Calculated properties

* La-Sc-Al compound LaScAl2 [Fm-3m, no. 225], V_La⁰ center, 32-atom cell: BLYP density of states within about 0.4 eV of the Fermi energy 0.697 states/eV per atom
* LaKGeSe4 [P21, no. 4], V_Se⁰ center (site 2 of 4), 28-atom cell, from the pure elements: vdW-DF-C09 (remark: doubtful: it includes the strain energy of another functional's geometry) ΔE_f 1.32 eV
* Ag2AuVS4 (silver gold vanadium sulfide) [I-42m, no. 121]: OFR2 (remark: doubtful: it includes the strain energy of another functional's geometry) ΔE_f -0.37 eV/atom
* monoclinic WO3 [P21/c], Se substituting for W (site 2 of 2), 1 in 8: DFT-r2SCAN computed largest spacing between adjacent energy levels near the Fermi level 1.477 eV, computed energy gap between occupied and unoccupied states 1.477 eV [measured: WO3 (P21/c): band gap 2.8 eV (n-type)]
* Zr4NbC4 (zirconium niobium carbide), (001) slab, about 9 Å thick (on the ordered crystal's own axes): optB88-vdW workfunction 3.88 eV
* In6PAs5 [R3], neutral Cu interstitial, 24-atom cell: DFT-r2SCAN largest displacement magnitude among host-lattice atoms 0.087 Å
* Ti-Ni compound Ti5Ni7 [P-3m1, no. 164]: DFT-HSE06 (remark: doubtful: it includes the strain energy of another functional's geometry) ΔE_f -0.23 eV/atom
* ordered Hf0.5Ti0.5C, (100) slab, about 10 Å thick ({110} on the underlying cubic axes), with Nb for the outermost Ti: DFT-r2SCAN workfunction 3.76 eV
* La2IrPd [P4/mmm]: r2SCAN+SOC density of states within about 0.2 eV of the Fermi energy 0.571 states/eV per atom, mean magnitude of the group velocity on the Fermi surface 4.945 10⁵ m/s
* Sr2Zn3O5 [Immm]: AK13 computed largest spacing between adjacent energy levels near the Fermi level 1.473 eV, computed energy gap between occupied and unoccupied states 1.473 eV
* PtNiC6N6 [Fm-3m]: DFT-r2SCAN lattice constant a 10.40 Å
* ordered HfAs0.5P0.5(10-10) surface [R-3m, no. 166], 4.3 Å film: DFT-r2SCAN workfunction 4.09 eV